{"formula": "CaCd2Cs2Te4", "sg": "C2/m", "xc": "r2SCAN", "density [g cm⁻³]": 4.947, "mean nearest-neighbour distance [Å]": 3.100, "lattice parameter a [Å]": 17.53, "b-axis length [Å]": 4.656, "lattice parameter c [Å]": 9.014, "angle β between the conventional lattice vectors a and c [degrees]": 108.2}